Computed values

Ge3Si3N8 (space group C2), -1.5% biaxial strain in the (001) plane / GGA-PBEsol / volume: 10.2 A^3/atom
TiMoS2Se2 (space group P3m1) / PBE+D3(BJ) / volume: 19.0 A^3/atom
WMo2Si6 (space group C222), +2% biaxial strain in the (010) plane / rSCAN / volume: 13.7 A^3/atom
HfZrSe4 (space group C2/m), +0.5% biaxial strain in the (100) plane / r²SCAN+rVV10 / volume: 25.6 A^3/atom